First-principles data

r2SCAN gives a Fe-for-Al substitution (FeAl) in AlAs (net charge: -1, number of unpaired electrons: 4) a d_Fe–As (4 nearest As) of 2.45 Å and a Fe–As stretching force constant for the 4 nearest As neighbors of 5.2 eV/Å².
transition-state theory on rev-vdW-DF2//r2SCAN+rVV10 gives the reaction Hhfac → hfac* + H* (by O-H scission; Hhfac = hexafluoroacetylacetone (enol)) on bare Ru(0001) (1.01 nm² cell, gas at 10 Pa) (remark: this method missed its lab check on sticking probabilities; with estimated vibrations) a decadic logarithm of the rate coefficient in s⁻¹ for reaction out of the adsorbed state at 250 °C of 7.5.